Simulation summary

r2SCAN+rVV10 predicts that a shorted capacitor of wurtzite AlN (0001) on Pt(111) and under Ti-ended TiN(111) (8 cation planes thick, fcc Pt and rock-salt TiN strained to fit the film, abrupt single-domain model, polarized toward the top interface, at the interface that the polarization points away from) (remark: not checked against measurements; an electrode reconstructed) has an areal density of contacts from the film's N to the electrode's Pt of 12.0 per nm², a shortest length of contacts from the film's N to the electrode's Pt of 2.17 Å, a mean length of contacts from the film's N to the electrode's Pt of 2.17 Å, an areal density of contacts from the film's Al to the electrode's Pt of 28.0 per nm², a shortest length of contacts from the film's Al to the electrode's Pt of 2.76 Å and a mean length of contacts from the film's Al to the electrode's Pt of 3.00 Å.